First-principles data

A C atom (bonded to 3 H and N; one of 8 alike) of intact adsorbed Ti(NMe2)4 on adsorbate-free Si(100) with buckled Si-Si dimers in a p(2×2) arrangement (areal coverage of 0.85 per square nanometer) was studied in r2SCAN ΔSCF on r2SCAN+rVV10 geometries (remark: not checked against measurements; partly dissociated, with a bond stretched by over 18%), where its core-level C 1s binding-energy shift (relative to C bonded to 3 H and N in gaseous Ti(NMe2)4, a mean over 8 such atoms) equals -0.13 eV, its initial-state part of the C 1s shift (relative to C bonded to 3 H and N in gaseous Ti(NMe2)4, a mean over 8 such atoms) equals 1.62 eV and its final-state (screening) part of the C 1s shift (relative to C bonded to 3 H and N in gaseous Ti(NMe2)4, a mean over 8 such atoms) equals -1.75 eV.

The Y-N pair (YZr–NO) in Hf1 O4 Zr1 (space group Pc) (polar orthorhombic phase, Hf and Zr in alternate (001) planes, charge +3, spin 1/2, on the O site with 1 Hf and 2 Zr at a mean 2.11 Å, about C1 symmetry, nucleus: O with 2 Hf at 2.06 to 2.36 Å and 2 Zr at 2.16 to 2.22 Å, 3.5 Å from the atom with the most spin) was studied in DD-PBE0 on HSE06 geometries (remark: the sign means little, as η is near 1), where its quadrupole coupling eQVzz/h of ¹⁷O equals 0.99 MHz.

Within optB86b-vdW on r2SCAN geometries, solute Ca atoms in Rh (space group Fm-3m) (remark: the same calculation in r2SCAN missed its lab check on differences between solutes) is found to have an equilibrium activation energy of diffusion by vacancies, from its most stable site of 3.38 eV.

The recoil ejection of HfS from the surface of monoclinic HfO<sub>2</sub>(-111) with oxygen replaced by sulfur at 5.3 per nm², starting from the clean surface (outward normal kick, whole HfS moiety with shared ligands, anchored by 3 Hf-O, 2 Hf-S and 1 S-Hf bonds, Hf 1.44 Å below the highest atom, 1.31 nm² cell, 0 K) was studied in r2SCAN, where its mean length of its Hf-O bonds to the surface (before the kick) equals 2.11 Å, its mean length of its Hf-S bonds to the surface (before the kick) equals 2.56 Å, its length of its S-Hf bond to the surface (before the kick) equals 2.47 Å, its Hf-S bond length within the group (before the kick) equals 2.39 Å, its total Bader charge of the group (before the kick) equals 1.33 e and its Bader charge of the kicked Hf (before the kick) equals 2.37 e.

Within r2SCAN+rVV10, the band of the antisymmetric W-F stretch of F bonded to Ru and W (one mode per cell) at the reacting site before the step WF4* → WF3* + F* (earlier: WF6 dissociates at its bond to F, then the fragment gives F to the face) on clean (0001) surface of ruthenium (in-plane cell area of 1.0 nm²) (remark: not checked against measurements) is found to have an infrared intensity (per cell, field normal to the surface) of 0.0 km/mol.

Within PBEsol, wurtzite Al0.75Sc0.25N with P on 4.17% of the anion sites (stress-free, one quasi-random Al36Sc12P2N46 cell, lowest unconstrained path found for polarization reversal in 48 formula units) (remark: not checked against measurements) is found to have a switching barrier of 74.9 meV per formula unit.

Within r2SCAN, an H atom (neighbours In at 1.79 Å (which has 4 O), In at 2.07 Å (5 O); nearest O at 2.70 and 2.84 Å) at an O vacancy holding two H (charge 0; as two H on metals; the missing O was bonded to 2 In, 1 Ga and 1 Zn; nearest metals In at 2.0 Å, Ga at 2.3 Å, Zn at 2.6 Å, In at 2.6 Å and Zn at 3.5 Å) in amorphous InGaZnO4 of low density (4.75 g/cm³) (remark: such values missed their lab check, which had only other elements; a learned potential made the glass; includes a lasting rearrangement of the glass) is found to have a quadrupole coupling C_Q of ²H of 0.066 MHz and a field-gradient asymmetry η of 0.10.

interstitial oxygen close to the interface between Al<sub>2</sub>O<sub>3</sub> and GaN(0001) (3.8 Å into a-Al<sub>2</sub>O<sub>3</sub> from interface 1, Ga-face GaN(0001)/a-Al<sub>2</sub>O<sub>3</sub>, bonded to 2 Al + 1 O for q = 0, to 3 Al for q = -2) was studied in r2SCAN (remark: one site in one model; shallow levels aren't counted), where its stable charge with the Fermi level at the VBM of GaN equals 0.00 e and its stable charge with the Fermi level at the CBM of GaN equals -2 e.